SmTiGe [P4/nmm] | r²SCAN | states at the Fermi level 0.61 per eV per atom
ordered SrMg₀.₅Zn₁.₅ [Fmmm] | r²SCAN | states at the Fermi level 0.74 per eV per atom
Nb6Si5 [Ibam] | r²SCAN | states at the Fermi level 0.51 per eV per atom
SrRh₆GeSb₃ [P-6m2] | r²SCAN | states at the Fermi level 0.44 per eV per atom
Y₂ScSnC [P4/mmm] | r²SCAN | states at the Fermi level 0.47 per eV per atom
Hf₄NbC₅ [I4/m] | r²SCAN | states at the Fermi level 0.19 per eV per atom
La₃Ru₄Si₁₂ [Cmce] | r²SCAN | states at the Fermi level 0.24 per eV per atom
RhPd₂Pt₆ [C2/m] | r²SCAN | states at the Fermi level 1.33 per eV per atom
BaPdPtSn₂ [I-4m2] | r²SCAN | states at the Fermi level 0.58 per eV per atom
Cr₄(P₄O₁₃)(PO₄)(P₂O₇) [P-1] | r2SCAN+U | states at the Fermi level 0.17 per eV per atom
Sc₂Mg₃Al₂ [Cmmm] | r²SCAN | states at the Fermi level 0.47 per eV per atom
D019 Fe₃Ge [P6₃/mmc] | r²SCAN | states at the Fermi level 0.53 per eV per atom